Calculated properties

r²SCAN+U predicts that Fe1 Mg30 Ni1 O32 in P4/mmm, No. 123 has a distance to the next valence band of its spin of 1.58 eV and a distance to the valence top of the other spin of 0.91 eV.